DFT-HSE06 run on monoclinic Ag₂P₂S₇ (space group C2/m) finished: theoretical band gap = 0.00 eV
HISS run on hexagonal Ti₃Al (trititanium aluminide) (space group P6₃/mmc), (10-10)-plane biaxial strain: +2.4%, cell clamped out of plane finished: theoretical band gap = 0.00 eV [expt.: unstrained Ti3Al (P63/mmc): band gap = 0 eV (metallic, no gap)]
mBJ run on MgLa2GeO6 (space group R-3), -3% biaxial strain in the (0001) plane finished: theoretical band gap = 4.59 eV
r²SCAN+rVV10 run on AlVCl4I2 (space group C2/m), on the lattice of VCrCl4I2 (remark: doubtful) finished: theoretical band gap = 0.61 eV
DFT (LDA) run on tetragonal CClN (space group I4mm), under 3 GPa finished: theoretical band gap = 4.61 eV
GW (G₀W₀@HSE06) run on monoclinic Al₂SeSCl₂ (space group Pm), under uniaxial strain of -2.4% in the [010] direction finished: theoretical band gap = 5.85 eV
B1WC run on AgCu2AsS4 (space group Pmn21) finished: theoretical band gap = 1.25 eV
HSE06@PBE run on orthorhombic ordered In₀.₅Al₀.₅P₀.₅As₀.₅ (space group Pmm2), under 6 GPa finished: theoretical band gap = 1.66 eV
DFT-HSE06 run on trigonal ordered BaI₁.₅Br₀.₅ (space group P-3m1) finished: theoretical band gap = 3.61 eV
DFT-HSE06 run on monoclinic C₄H₄As₈ (space group P2₁/c), under 16 GPa (remark: doubtful: the k-points may have missed a band edge, or a crossing of bands) finished: theoretical band gap = 0.21 eV
HSE06+D3 run on monoclinic C₈H₄N₂ (space group P2₁/c) finished: theoretical band gap = 4.34 eV
DFT-r2SCAN run on rhombohedral MgBa₂N₆Ge₆O₆ (space group R-3) finished: theoretical band gap = 2.91 eV
SG4 run on Al5GaPN2Sb3 (space group Cm) finished: theoretical band gap = 0.00 eV
DFT-r2SCAN run on rhombohedral indium scandium oxide In₃ScO₆ (space group R-3), under +3.6% shear between [11-20] and [0001] finished: theoretical band gap = 2.41 eV
AK13 run on rhombohedral ordered Sn₀.₅Si₁.₅O₃ (space group R3), R3 ordering, 54% unlike pairs finished: theoretical band gap = 2.25 eV
DFT-HSE06 run on chalcopyrite cadmium tin arsenide (space group I-42d), (110) biaxial strain, ε = +0.75% finished: theoretical band gap = 0.26 eV [expt.: unstrained CdSnAs2 (chalcopyrite, I-42d): band gap = 0.26 eV]